Within PBEsol, the (010) surface plane of monoclinic Mo2P3As (space group Cm) (film thickness 4.7 Å) is found to have a vacuum work function of 4.38 eV.
Within LDA, the V_Te^{0} defect in tetragonal Pb2SeTe (space group P4/nmm) (vs. pure elements, 32 atoms/cell) is found to have a defect formation energy of 1.95 eV.
tetragonal Li2Cd2Ag (space group P4/m) was studied in LDA (VWN), where its electronic density of states near the Fermi level (within about 0.4 eV) equals 0.312 states/eV per atom.
Within PBEsol, the (010) surface plane of orthorhombic MnPt6Zn5 (space group Cmmm) (film thickness 6.0 Å) (remark: not the ground state) is found to have a vacuum work function of 4.86 eV.